antimony-doped R3m InGaZnO₄ with a dopant concentration of 1.4×10²¹ cm⁻³ (11.1% of the indium sites) (crystal with Ga and Zn in separate layers, periodic array of neutral dopants, at the undoped r2SCAN lattice, no spin-orbit coupling) was studied in HSE06 on r²SCAN geometries (remark: not checked against measurements), where its computed mean energy of the Sb s level in the gap (above the valence band edge) equals 2.09 eV, its computed bottom of the Sb s level in the gap (above the valence band edge) equals 2.02 eV, its computed top of the Sb s level in the gap (above the valence band edge) equals 2.16 eV, its filling of the Sb s level in the gap equals 100 % and its share on Sb of the Sb s level in the gap equals 33 %.